According to WC, hafnium silicon telluride in P4/nmm has a computed band gap of 0.0 eV.
At the M05-2X level, FrKMnF5 in Pmmm ([001], [100] shear strain component = +5.4%) shows a net magnetization of 0.0 μ_B/atom.